reaction of adsorbed IrCl(CO)₃ with adsorbed Al to form adsorbed Ir(CO)₃ and adsorbed AlCl on Al/Ir-terminated IrAl(110) / harmonic transition-state theory on r2SCAN+rVV10//rev-vdW-DF2 (remark: the same calculation in rev-vdW-DF2 missed its lab check on barriers; only an estimate, as no saddle converged) / base-10 logarithm of the per-site forward rate constant in s⁻¹ at 200 °C and unit coverages 12.1 / base-10 logarithm of the per-site forward rate constant in s⁻¹ at 300 °C and unit coverages 12.4 / base-10 logarithm of the per-site forward rate constant in s⁻¹ at 400 °C and unit coverages 12.6 / log10 k_b (s⁻¹ per site, unit coverages) at 300 °C -3.6
reaction Mo((CH3)3CN)2(N(CH3)2)2* → Mo((CH3)3CN)2(CH3NCH2)(N(CH3)2)* + H* on Mo(110) precovered with 24.0 B per nm², A = 1.75 nm² / harmonic transition-state theory on optB88-vdW//rev-vdW-DF2 (remark: the same calculation in rev-vdW-DF2 missed its lab check on clean surfaces' barriers; the barrier may be too high, as the path starts above the reactants' lowest state; the search may have missed a lower arrangement of the layer) / log10 of the forward rate constant in s⁻¹ at 200 °C -4.8 / log10 of the forward rate constant in s⁻¹ at 300 °C -1.7 / log10 of the forward rate constant in s⁻¹ at 400 °C 0.5 / log10 k_b (s⁻¹ per site, unit coverages) at 300 °C -2.7 / reactive sticking coefficient at 300 °C (log10) 0.0
reaction Ru(CH₂CHCHCH₂)* + O* → Ru(CH₂CHCHCH)* + OH* on the Ru(0001) surface / harmonic transition-state theory on r2SCAN+rVV10//rev-vdW-DF2 (remark: the same calculation in rev-vdW-DF2 missed its lab check on barriers) / base-10 logarithm of the per-site forward rate constant in s⁻¹ at 200 °C and unit coverages -2.9 / base-10 logarithm of the per-site forward rate constant in s⁻¹ at 300 °C and unit coverages 0.0 / base-10 logarithm of the per-site forward rate constant in s⁻¹ at 400 °C and unit coverages 2.0 / log10 k_b (s⁻¹ per site, unit coverages) at 300 °C 3.8
the reaction CH3C(CH2)NC(CH2)N* → CH3CCH2* + CH2C(N)N* on Ni/Si-terminated NiSi(111) / harmonic transition-state theory on rev-vdW-DF2 (remark: this method missed its lab check on barriers) / log10 of the forward rate constant in s⁻¹ at 200 °C 0.3 / log10 of the forward rate constant in s⁻¹ at 300 °C 2.7 / log10 of the forward rate constant in s⁻¹ at 400 °C 4.4 / log10 k_b (s⁻¹ per site, unit coverages) at 300 °C -4.7
surface reaction CH₂C(O)CHC(CH₂)O_ads → CH₂C(O)CHC(CH)O_ads + H_ads on single-crystal Pt(111) / harmonic transition-state theory on optB88-vdW//rev-vdW-DF2 (remark: the same calculation in rev-vdW-DF2 missed its lab check on barriers) / log10 of the forward rate constant in s⁻¹ at 200 °C 4.9 / log10 of the forward rate constant in s⁻¹ at 300 °C 6.4 / log10 of the forward rate constant in s⁻¹ at 400 °C 7.5 / log10 k_b (s⁻¹ per site, unit coverages) at 300 °C 6.6
reaction HCOOH* + Cl* → HCOO* + HCl* on the Ni(111) surface / harmonic transition-state theory on RPBE//rev-vdW-DF2 (remark: only an estimate, as no saddle converged) / base-10 logarithm of the per-site forward rate constant in s⁻¹ at 200 °C and unit coverages 1.0 / base-10 logarithm of the per-site forward rate constant in s⁻¹ at 300 °C and unit coverages 3.0 / base-10 logarithm of the per-site forward rate constant in s⁻¹ at 400 °C and unit coverages 4.5 / log10 k_b (s⁻¹ per site, unit coverages) at 300 °C 8.7
reaction cyclo[C(CH3)(Si)CHCHCHCH]* → (MeCp)* + Si* on Si-terminated PtSi(011) (axes b < a < c) / harmonic transition-state theory on optB88-vdW//rev-vdW-DF2 (remark: the same calculation in rev-vdW-DF2 missed its lab check on barriers) / log10 of the forward rate constant in s⁻¹ at 200 °C 8.1 / log10 of the forward rate constant in s⁻¹ at 300 °C 9.3 / log10 of the forward rate constant in s⁻¹ at 400 °C 10.1 / log10 k_b (s⁻¹ per site, unit coverages) at 300 °C 9.0
reaction NO* → N* + O* on Mo/Si-terminated tetragonal MoSi2(110) / harmonic transition-state theory on optB88-vdW//rev-vdW-DF2 (remark: the same calculation in rev-vdW-DF2 missed its lab check on barriers) / log10 of the forward rate constant in s⁻¹ at 200 °C 13.0 / log10 of the forward rate constant in s⁻¹ at 300 °C 13.1 / log10 of the forward rate constant in s⁻¹ at 400 °C 13.1 / log10 k_b (s⁻¹ per site, unit coverages) at 300 °C -10.4
conversion of adsorbed Co(tmeda)Cl₂ and adsorbed Al(C₂H₅)₃ to adsorbed Co(tmeda)Cl and adsorbed Al(C₂H₅)₃Cl on the Al/Co termination of CoAl(110), tmeda: tetramethylethylenediamine / harmonic transition-state theory on RPBE//rev-vdW-DF2 (remark: may include the slab's own magnetism; only an estimate, as no saddle converged) / base-10 logarithm of the per-site forward rate constant in s⁻¹ at 200 °C and unit coverages -5.8 / base-10 logarithm of the per-site forward rate constant in s⁻¹ at 300 °C and unit coverages -2.9 / base-10 logarithm of the per-site forward rate constant in s⁻¹ at 400 °C and unit coverages -0.9
Ti(CH₃)₂* → Ti(CH₃)* + CH₃* on Si-terminated C54-TiSi₂(111) / harmonic transition-state theory on optB88-vdW//rev-vdW-DF2 (remark: the same calculation in rev-vdW-DF2 missed its lab check on barriers; the saddle is mainly another motion than the bond's breaking) / log10 of the forward rate constant in s⁻¹ at 200 °C 7.4 / log10 of the forward rate constant in s⁻¹ at 300 °C 8.4 / log10 of the forward rate constant in s⁻¹ at 400 °C 9.1 / log10 k_b (s⁻¹ per site, unit coverages) at 300 °C 5.3
surface reaction CH₃CH₂C_ads → CH₃CHC_ads + H_ads on CoSi(100), Co/Si termination / harmonic transition-state theory on rev-vdW-DF2 (remark: this method missed its lab check on barriers) / log10 of the forward rate constant in s⁻¹ at 200 °C 6.4 / log10 of the forward rate constant in s⁻¹ at 300 °C 7.6 / log10 of the forward rate constant in s⁻¹ at 400 °C 8.4 / log10 k_b (s⁻¹ per site, unit coverages) at 300 °C 9.4
the reaction Hf(CH3)2(Cp)* → Hf(CH3)(Cp)* + CH3* on Si-terminated HfSi(210) (axes b < c < a) / harmonic transition-state theory on optB88-vdW//rev-vdW-DF2 (remark: the same calculation in rev-vdW-DF2 missed its lab check on barriers) / log10 of the forward rate constant in s⁻¹ at 200 °C 4.5 / log10 of the forward rate constant in s⁻¹ at 300 °C 6.0 / log10 of the forward rate constant in s⁻¹ at 400 °C 7.0 / log10 k_b (s⁻¹ per site, unit coverages) at 300 °C 9.7
reaction Ta(N(CH3)2)3(NH2)* + H* → Ta(N(CH3)2)2(NH2)* + HN(CH3)2* on N-terminated ε-TaN(10-11) / harmonic transition-state theory on RPBE//rev-vdW-DF2 / base-10 logarithm of the per-site forward rate constant in s⁻¹ at 200 °C and unit coverages -7.6 / base-10 logarithm of the per-site forward rate constant in s⁻¹ at 300 °C and unit coverages -3.9 / base-10 logarithm of the per-site forward rate constant in s⁻¹ at 400 °C and unit coverages -1.3 / log10 k_b (s⁻¹ per site, unit coverages) at 300 °C -7.8
COH* → OH* + C* on Al-terminated Al₃Ti(110) / harmonic transition-state theory on optB88-vdW//rev-vdW-DF2 (remark: the same calculation in rev-vdW-DF2 missed its lab check on barriers) / log10 of the forward rate constant in s⁻¹ at 200 °C 9.3 / log10 of the forward rate constant in s⁻¹ at 300 °C 9.9 / log10 of the forward rate constant in s⁻¹ at 400 °C 10.3
the reaction CH3CH* → CH2CH* + H* on Rh(211) / harmonic transition-state theory on r2SCAN+rVV10//rev-vdW-DF2 (remark: the same calculation in rev-vdW-DF2 missed its lab check on barriers; the slab's lower magnetic state isn't used) / log10 of the forward rate constant in s⁻¹ at 200 °C 10.3 / log10 of the forward rate constant in s⁻¹ at 300 °C 10.7 / log10 of the forward rate constant in s⁻¹ at 400 °C 11.0 / log10 k_b (s⁻¹ per site, unit coverages) at 300 °C 7.5
dissociation of adsorbed HCHO into CH₂* and O* on Al-terminated Al₃Ta(110) / harmonic transition-state theory on rev-vdW-DF2 (remark: this method missed its lab check on barriers) / log10 of the forward rate constant in s⁻¹ at 200 °C 10.9 / log10 of the forward rate constant in s⁻¹ at 300 °C 11.4 / log10 of the forward rate constant in s⁻¹ at 400 °C 11.7 / log10 k_b (s⁻¹ per site, unit coverages) at 300 °C -1.8 / reactive sticking coefficient at 300 °C (log10) 0.0
reaction Ni(EtCp)* → Ni* + (EtCp)* on Si-terminated NiSi2(111) / harmonic transition-state theory on rev-vdW-DF2 (remark: this method missed its lab check on barriers) / log10 of the forward rate constant in s⁻¹ at 200 °C 5.7 / log10 of the forward rate constant in s⁻¹ at 300 °C 6.9 / log10 of the forward rate constant in s⁻¹ at 400 °C 7.8 / log10 k_b (s⁻¹ per site, unit coverages) at 300 °C 9.3
the reaction W(CH3)6* → W(CH2)(CH3)5* + H* on Si-terminated tetragonal WSi2(112) / harmonic transition-state theory on rev-vdW-DF2 (remark: this method missed its lab check on barriers; only an estimate, as no saddle converged) / log10 of the forward rate constant in s⁻¹ at 200 °C 6.5 / log10 of the forward rate constant in s⁻¹ at 300 °C 7.4 / log10 of the forward rate constant in s⁻¹ at 400 °C 7.9 / log10 k_b (s⁻¹ per site, unit coverages) at 300 °C -2.1 / reactive sticking coefficient at 300 °C (log10) -4.4
dissociation of adsorbed CH₃CO into CH₂CO* and H* on Si-terminated CoSi₂(111) / harmonic transition-state theory on optB88-vdW//rev-vdW-DF2 (remark: the same calculation in rev-vdW-DF2 missed its lab check on barriers) / log10 of the forward rate constant in s⁻¹ at 200 °C 0.5 / log10 of the forward rate constant in s⁻¹ at 300 °C 2.6 / log10 of the forward rate constant in s⁻¹ at 400 °C 4.1 / log10 k_b (s⁻¹ per site, unit coverages) at 300 °C 4.2
reaction Ir(EtCp)(chd)* + O* → Ir(EtCp)* + cyclo[CH(O)CHCH2CH2CHCH]* on Ir(211), chd: 1,3-cyclohexadiene / harmonic transition-state theory on optB88-vdW//rev-vdW-DF2 (remark: the same calculation in rev-vdW-DF2 missed its lab check on barriers; the path may rise further; the barrier may be too low, as DFT didn't follow the whole path; a much lower path may exist; only an estimate, as no saddle converged) / base-10 logarithm of the per-site forward rate constant in s⁻¹ at 200 °C and unit coverages -14.4 / base-10 logarithm of the per-site forward rate constant in s⁻¹ at 300 °C and unit coverages -9.3 / base-10 logarithm of the per-site forward rate constant in s⁻¹ at 400 °C and unit coverages -5.8 / log10 k_b (s⁻¹ per site, unit coverages) at 300 °C -8.4
formation of Al(CH₃CH(CH₂)CH₃)2* and CH₃CH(CH₂)CH₃* from Al(CH₃CH(CH₂)CH₃)3* on the Al₃Sc(111) slab with both Al and Sc in the terminating layer / harmonic transition-state theory on optB88-vdW//rev-vdW-DF2 (remark: the same calculation in rev-vdW-DF2 missed its lab check on barriers) / log10 of the forward rate constant in s⁻¹ at 200 °C 8.5 / log10 of the forward rate constant in s⁻¹ at 300 °C 9.0 / log10 of the forward rate constant in s⁻¹ at 400 °C 9.4 / log10 k_b (s⁻¹ per site, unit coverages) at 300 °C 5.7 / reactive sticking coefficient at 300 °C (log10) 0.0
dissociation of adsorbed CH₂CH into adsorbed C₂H₂ and an adsorbed H atom on Si-terminated MnP-type RhSi(011) (axes b < a < c) / harmonic transition-state theory on r2SCAN+rVV10//rev-vdW-DF2 (remark: the same calculation in rev-vdW-DF2 missed its lab check on barriers) / log10 of the forward rate constant in s⁻¹ at 200 °C 1.5 / log10 of the forward rate constant in s⁻¹ at 300 °C 3.2 / log10 of the forward rate constant in s⁻¹ at 400 °C 4.5 / log10 k_b (s⁻¹ per site, unit coverages) at 300 °C 3.8
elementary step W(CO)* + * → W* + CO* on W(110) / harmonic transition-state theory on RPBE//rev-vdW-DF2 / log10 of the forward rate constant in s⁻¹ at 200 °C 11.8 / log10 of the forward rate constant in s⁻¹ at 300 °C 12.1 / log10 of the forward rate constant in s⁻¹ at 400 °C 12.3 / log10 k_b (s⁻¹ per site, unit coverages) at 300 °C 13.1
the reaction CuI* + SiH3* → Cu* + SiH3I* on Cu(111) / harmonic transition-state theory on RPBE//rev-vdW-DF2 / base-10 logarithm of the per-site forward rate constant in s⁻¹ at 200 °C and unit coverages 0.2 / base-10 logarithm of the per-site forward rate constant in s⁻¹ at 300 °C and unit coverages 2.3 / base-10 logarithm of the per-site forward rate constant in s⁻¹ at 400 °C and unit coverages 3.7 / log10 k_b (s⁻¹ per site, unit coverages) at 300 °C 11.6